DFT results

r2SCAN+SOC predicts that In2ZnLaAl (I-4m2, No. 119) has a formation energy from the elements of -0.40 eV atom⁻¹.